First-principles data

## Cu3In2KP2 (R-3m), constrained to the KNa2Cu3P2 lattice
GGA-PBEsol results
DOS within ~0.2 eV of EF: 0.439 states/eV per atom

## WHf3Ti2C3 (P3m1)
r2SCAN meta-GGA results
DOS within ~0.2 eV of EF: 0.706 states/eV per atom

## AlGaO2 (R-3m), +2.4% uniaxial strain parallel to [1-100]
AM05 results
DOS within ~0.2 eV of EF: 0.030 states/eV per atom
energy difference ΔE with respect to the unstrained lattice: 5.257 meV atom⁻¹
applied uniaxial stress (σ > 0 for tension): 6.839 GPa

## Fe3Ag3O4 (R-3m), on the lattice of Ag3Au3O4
r2SCAN meta-GGA results
DOS within ~0.2 eV of EF: 0.272 states/eV per atom
DOS spin polarization near EF: -99.95 %
largest on-site spin moment: 3.166 μ_B

## Ir3VY2 (R-3m)
HSE12s results
DOS within ~0.2 eV of EF: 0.457 states/eV per atom

## Cu4BaAs2 (R-3m)
HSE06 hybrid DFT results
DOS within ~0.2 eV of EF: 0.111 states/eV per atom

## Cu4YMg3 (P4/mmm)
GGA-PBEsol results
DOS within ~0.2 eV of EF: 0.496 states/eV per atom
polycrystalline shear modulus in the Voigt-Reuss-Hill approximation: 31.38 GPa
modulus of elasticity (Hill average): 82.67 GPa
c11: 140.2 GPa
c12: 23.79 GPa
c13: 61.71 GPa

## TaPt2 (Immm), +2.4% shear strain between [100] and [010]
GGA-PBEsol results
DOS within ~0.2 eV of EF: 0.508 states/eV per atom
⟨vF⟩: 6.210 10⁵ m/s
energy difference ΔE with respect to the unstrained lattice: 4.576 meV atom⁻¹
shear stress: 3.934 GPa

## Mo3NbC2N2 (P-3m1)
HSE06 hybrid DFT results
DOS within ~0.2 eV of EF: 0.193 states/eV per atom

## GaAu2MgCa (I-4m2)
HSE06 hybrid DFT results
DOS within ~0.2 eV of EF: 0.433 states/eV per atom

## AlRuTi2 (Immm)
GGA-PBEsol results
DOS within ~0.2 eV of EF: 0.964 states/eV per atom
⟨vF⟩: 2.739 10⁵ m/s
polycrystalline shear modulus in the Voigt-Reuss-Hill approximation: 73.80 GPa
modulus of elasticity (Hill average): 191.6 GPa
polarization-averaged intraband plasma energy: 4.135 eV
directionally averaged resistivity–mean free path product: 10.06 10⁻¹⁶ Ω m²

## Ga2ZnAu2 (P-3m1)
optB88-vdW results
DOS within ~0.2 eV of EF: 0.278 states/eV per atom

## SnAgZr4C2 (P-6m2)
r2SCAN meta-GGA results
remark: doubtful: the average over energy may be far from the value at the Fermi level itself, and can even change the other way
DOS within ~0.2 eV of EF: 0.563 states/eV per atom

## Mo2NbSiC4 (P3m1)
TM results
DOS within ~0.2 eV of EF: 0.124 states/eV per atom

## ZrTe2 (R-3m)
optB88-vdW results
DOS within ~0.2 eV of EF: 0.277 states/eV per atom

## Al4Li3Sr2Si (P-4m2), constrained to the Sr2Zn3Al4Si lattice
r2SCAN meta-GGA results
DOS within ~0.2 eV of EF: 0.400 states/eV per atom